DFT results

HSE06 on r2SCAN geometries run on InGaZnO4 (amorphous), In atom (bonded to 6 O; 3.23 Å from the defect) at an O vacancy holding one H (charge -1; as H on metal; the missing O was bonded to 2 Ga and 1 Zn; nearest metals In at 2.0 Å, In at 2.1 Å, In at 2.4 Å, Ga at 2.8 Å and Ga at 3.5 Å) (remark: such values missed their lab check, which had only other elements; a learned potential made the glass; it may ionize in a larger cell; metals trap two of the electrons, and in HSE06 such forms are almost never as stable as charge +1) finished: quadrupole coupling C_Q of ¹¹⁵In = 177 MHz
HSE06 hybrid DFT run on cobalt ad-atom on a free-standing single sheet of hexagonal BN finished: most stable charge with Fermi level in mid gap = 0.00 e, highest stable charge = 1 e, lowest stable charge = -1 e